Calculated properties

| compound | system | theory | remark | energy of the substitutional Cl above the most stable state of Cl there [eV] | energy of the pair of substitutional Cl and a vacancy on Cu sites above the most stable state of Cl there [eV] | energy of the Cl interstitial or interstitialcy above the most stable state of Cl there [eV] |
|---|---|---|---|---|---|---|
| Cl diffusion along the coincidence interface of Cu(111) with Ru(0001) | matched at 13:12 surface cells, rotated by 16.1°, Ru strained by -2.7% and -2.7% | PBEsol | the same calculation in r2SCAN missed its lab check; an idealized interface | 0.00 | 0.08 | 1.30 |
| GB diffusion of Cl in the Σ5 (210)[001] symmetric tilt GB of fcc Cu | - | RPBE | the same calculation in r2SCAN missed its lab check | 0.18 | 0.00 | 0.31 |